| compound | case | method | remark | bond length C-H [Å] | bond length C-N [Å] | bond length C-C [Å] | height above the adsorbate-free surface's top heavy atom [Å] |
|---|---|---|---|---|---|---|---|
| (101)-oriented α-cristobalite SiO₂ with a single-silanol surface concentration of 4.9 × 10¹⁴ cm⁻² | C atom (in C9H24HfN3O3; bonded to 2 H, N and C; one of 2 alike) of the adsorbed product of the step O-Hf(NEtMe)3* + O3 → O-Hf(NEtMe)2(NMeCHMe-OOOH)* (earlier: Hf(NEtMe)4 binds at O-H and loses NEtMe as HNEtMe), coverage 0.61 per nm² | r²SCAN+rVV10 | the product may have lower forms | 1.10 | 1.45 | 1.52 | 2.5 |